ScRu (Pm-3m) (on the lattice of ScPt) was studied in WC, where its density of states within about 0.2 eV of the Fermi level equals 1.091 states/eV per atom and its mean Fermi velocity equals 4.527 10⁵ m/s.
Within DFT (PBEsol), Li₂Sn (Fm3̄m) is found to have a density of states within about 0.2 eV of the Fermi level of 0.646 states/eV per atom, a mean Fermi velocity of 6.537 10⁵ m/s, a Drude plasma energy (mean over directions) of 5.782 eV and a resistivity times mean free path, ρλ (mean over directions) of 10.18 10⁻¹⁶ Ω m².
Within LDA+SOC, TiNbGe2 (Pmm2) (on the lattice of TiVGe2) is found to have a density of states within about 0.2 eV of the Fermi level of 0.513 states/eV per atom and a mean Fermi velocity of 5.146 10⁵ m/s.
Ti₂SiCN₂ (P3m1) was studied in DFT (PBE), where its density of states within about 0.2 eV of the Fermi level equals 0.209 states/eV per atom.
ZrSnSe₄ (P4̄m2) (P = 3 GPa) was studied in DFT (LDA), where its density of states within about 0.2 eV of the Fermi level equals 0.191 states/eV per atom.
In the lab, MnCoSi (TiNiSi type, Pnma) shows an ordered moment of 2.6 μB (for Mn). MnCoSi (P6₃/mmc) was studied in DFT (LDA), where its density of states within about 0.2 eV of the Fermi level equals 0.858 states/eV per atom, its spin polarisation near the Fermi level equals -24.25 % and its largest spin moment on one atom equals 1.912 μB.
Pt₃NiSi₄ (Pm) (under biaxial strain of +1% in the (001) plane) was studied in DFT (PBEsol), where its density of states within about 0.2 eV of the Fermi level equals 0.253 states/eV per atom, its energy relative to the unstrained cell equals 2.486 meV/atom and its mean in-plane stress, positive in tension equals 2.804 GPa.
ordered InSb₀.₈As₀.₂ (R3m) (-3% uniaxial strain parallel to [0001]) was studied in DFT (LDA), where its density of states within about 0.2 eV of the Fermi level equals 0.043 states/eV per atom.
Within DFT (PBEsol), HfZrNbN₃ (P3m1) (+4.5% uniaxial strain parallel to [0001]) is found to have a density of states within about 0.2 eV of the Fermi level of 0.343 states/eV per atom and a uniaxial stress, positive in tension of 14.80 GPa.
CoTiNi₂Ge₄ (Pm) was studied in DFT (PBE), where its density of states within about 0.2 eV of the Fermi level equals 0.570 states/eV per atom.
Tl5Sb4Bi (I-4m2) was studied in DFT (PBEsol), where its density of states within about 0.2 eV of the Fermi level equals 0.212 states/eV per atom.
Within DFT (r2SCAN), TiPtNi₂Si₄ (Pm) is found to have a density of states within about 0.2 eV of the Fermi level of 0.418 states/eV per atom.